compound; space group; theory; result
hexagonal Zr₃Co₂RhGa₃; P-62m; r2SCAN; "ε2^inter(3 eV) 20; ε2^inter(5 eV) 11"
BaAu2InS4; I222; r²SCAN+rVV10; "ε2^inter(0.5 eV) 6.1; ε2^inter(0.75 eV) 8.6; ε2^inter(1 eV) 6.8; ε2^inter(1.25 eV) 3.2; ε2^inter(1.5 eV) 2.6; ε2^inter(2 eV) 1.8"
tetragonal CaZnIn₅; P4/mmm; r2SCAN; "ε2^inter(3 eV) 10; ε2^inter(5 eV) 2.7"
hexagonal LaPt₃Au₂; P6/mmm; r2SCAN; "ε2^inter(3 eV) 11; ε2^inter(5 eV) 6.3"
tetragonal Nb₅ZnSb₂; I4/mcm; r2SCAN; "ε2^inter(0.5 eV) 81; ε2^inter(0.75 eV) 54; ε2^inter(1 eV) 40; ε2^inter(1.25 eV) 32; ε2^inter(1.5 eV) 31; ε2^inter(2 eV) 23"
monoclinic AgAu₂Zn₂; C2/m; r2SCAN; "ε2^inter(0.5 eV) 30; ε2^inter(0.75 eV) 43; ε2^inter(1 eV) 38; ε2^inter(1.25 eV) 27; ε2^inter(1.5 eV) 15; ε2^inter(2 eV) 9.7"
NiPdSe4; P2/m; r²SCAN+rVV10; "ε2^inter(0.5 eV) 53; ε2^inter(0.75 eV) 44; ε2^inter(1 eV) 40; ε2^inter(1.25 eV) 37; ε2^inter(1.5 eV) 31; ε2^inter(2 eV) 27"
cubic Laves phase ThIr₂; -; r2SCAN; "ε2^inter(3 eV) 21; ε2^inter(5 eV) 12"
orthorhombic Y₆Ru₂Al; Immm; r2SCAN; "ε2^inter(0.5 eV) 63; ε2^inter(0.75 eV) 38; ε2^inter(1 eV) 35; ε2^inter(1.25 eV) 33; ε2^inter(1.5 eV) 28; ε2^inter(2 eV) 21"
hexagonal Hf₁₅Zr; P-6m2; r2SCAN; "ε2^inter(3 eV) 18; ε2^inter(5 eV) 6.4"
tetragonal Ta₃Rh; P4/mmm; r2SCAN; "ε2^inter(0.5 eV) 77; ε2^inter(0.75 eV) 65; ε2^inter(1 eV) 46; ε2^inter(1.25 eV) 42; ε2^inter(1.5 eV) 37; ε2^inter(2 eV) 24"
AgPtTe4; P2/m; r²SCAN+rVV10; "ε2^inter(0.5 eV) 74; ε2^inter(0.75 eV) 57; ε2^inter(1 eV) 43; ε2^inter(1.25 eV) 36; ε2^inter(1.5 eV) 32; ε2^inter(2 eV) 26"
trigonal SrYNi₂P₂; P-3m1; r2SCAN; "ε2^inter(3 eV) 4.7; ε2^inter(5 eV) 7.1"
monoclinic SrMg₃In₂; C2/m; r2SCAN; "ε2^inter(0.5 eV) 42; ε2^inter(0.75 eV) 40; ε2^inter(1 eV) 34; ε2^inter(1.25 eV) 28; ε2^inter(1.5 eV) 26; ε2^inter(2 eV) 23"
triclinic Mg₄Au₂Ga₃; P-1; r2SCAN; "ε2^inter(0.5 eV) 104; ε2^inter(0.75 eV) 70; ε2^inter(1 eV) 57; ε2^inter(1.25 eV) 45; ε2^inter(1.5 eV) 34; ε2^inter(2 eV) 24"
Sc3OsC4; Immm; r2SCAN; "ε2^inter(3 eV) 14; ε2^inter(5 eV) 8.0"
HfTaFe4; F-43m; r2SCAN; "ε2^inter(0.5 eV) 44; ε2^inter(0.75 eV) 31; ε2^inter(1 eV) 30; ε2^inter(1.25 eV) 32; ε2^inter(1.5 eV) 34; ε2^inter(2 eV) 34"
cubic SrPtAl; P2₁3; r2SCAN; "ε2^inter(0.5 eV) 42; ε2^inter(0.75 eV) 33; ε2^inter(1 eV) 12; ε2^inter(1.25 eV) 15; ε2^inter(1.5 eV) 20; ε2^inter(2 eV) 13"
hexagonal BaRh₆As₄; P-6m2; r2SCAN; "ε2^inter(3 eV) 14; ε2^inter(5 eV) 8.4"
trigonal Ba₃ScTa₂O₉; P-3m1; r2SCAN; "ε2^inter(0.5 eV) 0.33; ε2^inter(0.75 eV) 0.08; ε2^inter(1 eV) 0.04; ε2^inter(1.25 eV) 0.21; ε2^inter(1.5 eV) 0.37; ε2^inter(2 eV) 0.64"
rhombohedral Cu₃Se₈; R-3; r2SCAN; "ε2^inter(3 eV) 8.9; ε2^inter(5 eV) 5.5"
orthorhombic Ta₃Ni₄Si₄; Immm; r2SCAN; "ε2^inter(3 eV) 16; ε2^inter(5 eV) 11"
rhombohedral Sr₂Cu₁₂Zn₅; R-3m; r2SCAN; "ε2^inter(0.5 eV) 136; ε2^inter(0.75 eV) 76; ε2^inter(1 eV) 41; ε2^inter(1.25 eV) 29; ε2^inter(1.5 eV) 18; ε2^inter(2 eV) 8.1"
cubic MgRu₂Sn; Fm-3m; r2SCAN; "ε2^inter(3 eV) 9.9; ε2^inter(5 eV) 3.7"